Formula & Space group & System & Functional & Remark & Formation enthalpy [eV] \\
\hline
HfZrSbAs & P63mc & neutral Sb-on-As antisite, 32-atom cell, from the pure elements & BEEF-vdW & doubtful: it includes the strain energy of another functional's geometry & 1.6 \\
Fe4 Mn1 Ni4 Pt3 & Pmmm & point defect V_Fe⁰ (site 1 of 3), 48-atom supercell, elemental reference states & r2SCAN & - & 1.5 \\
Si2 Ta1 Zr3 & Fmm2 & point defect V_Si⁰, 36-atom supercell, elemental reference states & r2SCAN & - & 3.9 \\
Au1 Ga1 Mg2 Se4 & I4̄2m & point defect Mg_Au⁰, 32-atom supercell, elemental reference states & LDA & doubtful: it includes the strain energy of another functional's geometry & -1.6 \\
S9 Ta1 Te1 W4 & R3m & point defect Te_W⁰ (site 1 of 4), 45-atom supercell, elemental reference states & r2SCAN+rVV10 & - & 5.9 \\
ordered AlAs₀.₈Sb₀.₂ & Imm2 & point defect Sb_Al⁰ (next to 4 As), 30-atom supercell, elemental reference states & PET-OMat-S+D3(BJ) (machine-learned potential) & - & 2.3 \\
Cu1 In4 Pd2 & R3̄m & point defect Cu_Pd⁰, 28-atom supercell, elemental reference states & LDA & doubtful: it includes the strain energy of another functional's geometry & 1.1 \\
Au1 In4 Ir1 Sr2 & Amm2 & point defect V_Ir⁰, 32-atom supercell, elemental reference states & r2SCAN & - & 1.0 \\
Pb5Se3Te2 & Immm & neutral Pb vacancy (site 1 of 3), 30-atom cell, from the pure elements & optB86b-vdW & doubtful: it includes the strain energy of another functional's geometry & 2.2 \\
C1 O1 Zr6 & R32 & point defect V_Zr⁰ (next to 2 C), 32-atom supercell, elemental reference states & r2SCAN & - & 4.1 \\
Ca2SbAt & R-3m & neutral He interstitial, 28-atom cell, from the pure elements & PET-MAD-S 1.6 (machine-learned potential) & - & 0.5 \\
Ca3HfPd4 & P4/mmm & neutral Pd vacancy (8-fold site), 32-atom cell, from the pure elements & HSE06 & doubtful: it includes the strain energy of another functional's geometry & 1.4 \\